Calculated properties

monoclinic Cd2Zn3SSe4 (C2) by HSE06 hybrid DFT => theoretical band gap 2.04 eV
trigonal MgPb2SSe2(11-20) surface (P3m1), 4.1 Å thin film by DFT (PBEsol) => ionization potential 5.24 eV
trigonal WMoRu6(10-11) surface (P-3m1), 8.3 Å thin film by PET-OMAD-S (machine-learned potential) => surface energy 3.04 J/m²
monoclinic Cs2NaLi2Br5 (C2/m) by PET-OMat-S+D3(BJ) (machine-learned potential) => energy of formation -1.91 eV per atom
monoclinic Pd4Au3Sn2(001) surface (C2/m), 8.4 Å thin film by r2SCAN+SOC => work function 4.93 eV
trigonal CsPbBiCl6 (P312) by r2SCAN+rVV10 => theoretical band gap 3.93 eV
orthorhombic Ba4Se3Te (Pmmm) by AM05 (remark: doubtful: it includes the strain energy of another functional's geometry) => energy of formation -1.93 eV per atom
tetragonal Ba4CaF10 (I4/m) by HISS+SOC => mean electron mass 0.53 electron masses
orthorhombic RuWO5(100) surface (Pmma), 9.6 Å thin film by DFT (PBEsol) => work function 4.58 eV
rhombohedral Cs3RhF6 (R-3), neutral missing cesium atom (site 1 of 2), supercell size: 30 atoms, reference: pure elements by SevenNet-l3i5 (machine-learned potential) => defect formation energy 2.92 eV
tetragonal LaRhGe(110) surface (I4_1md), 4.6 Å thin film by r2SCAN+SOC => theoretical band gap 0.00 eV
Hf3Si (Pm-3n), Ta substituting for Hf, 1 in 24 by r2SCAN meta-GGA => lattice constant a 5.360 Å, mean distance from the doped site to its 14 nearest neighbours 3.080 Å, change in volume per atom -0.690 %
tetragonal V2MoAu(110) surface (P4/mmm), 11.0 Å thin film by PET-OMat-S (machine-learned potential) => surface energy 1.98 J/m²
rhombohedral Ga4PSb3 (R3m), magnesium substituting for gallium (site 1 of 4), 1 out of 16 by r2SCAN+D3(BJ)-ATM => substitution energy 0.44 eV
In2GaAl2BAs6 (Cm) by PET-OMAD-S (machine-learned potential) => volume 22.7 Å³ per atom
cubic SrPd4In (F-43m) by DFT (PBEsol) => density of states within about 0.4 eV of the Fermi level 0.446 states/eV per atom, shear modulus (Hill average) 37.17 GPa, Young's modulus (Hill average) 100.8 GPa, elastic constant C11 159.5 GPa, elastic constant C12 95.45 GPa, elastic constant C44 41.04 GPa
V4GaGe (P4/mmm), (110) surface, 8.9 Å film by DFT (PBEsol) => work function 4.66 eV
Ni2AgAl3 (P3m1), (11-20) surface, 6.9 Å film by r2SCAN meta-GGA => work function 4.31 eV
cubic GdNi7O12 (Im-3), tin substituting for nickel (6-fold site), 1 out of 14 by DFT (PBEsol) => density of states within about 0.4 eV of the Fermi level 0.655 states/eV per atom, spin polarisation near the Fermi level -17.18 %, net spin moment of the cell 19.54 μB, largest spin moment on one atom 6.889 μB
triclinic V2OF4 (P-1), neutral missing oxygen atom, 28 atoms/cell by PBEsol+U => theoretical widest gap near the Fermi level 0.890 eV, theoretical gap between filled and empty levels 0.890 eV
monoclinic Mn2Cl2BrI (Cm), neutral bromine-on-iodine antisite defect, supercell size: 24 atoms, reference: pure elements by r2SCAN meta-GGA (remark: doubtful: it includes the strain energy of another functional's geometry) => defect formation energy -0.80 eV
BaYIn2 (P4/mmm) by PET-OMat-S (machine-learned potential) => elastic constant C11 35.90 GPa, elastic constant C12 36.96 GPa, elastic constant C13 25.71 GPa, elastic constant C33 56.69 GPa, elastic constant C44 27.40 GPa
Ta2W2S7Te (P1), neutral Ta vacancy (6-fold site), 24-atom cell, from the pure elements by r2SCAN+D3(BJ)-ATM (remark: doubtful: it includes the strain energy of another functional's geometry) => defect formation energy 6.44 eV
orthorhombic La2Al4Sn3Si (Amm2) by HSE06 hybrid DFT (remark: doubtful: the cell and its end members may not have kept one structure) => energy of mixing from LaAl2Si2 and LaAl2Sn2 in the I4/mmm structure 10.24 meV/atom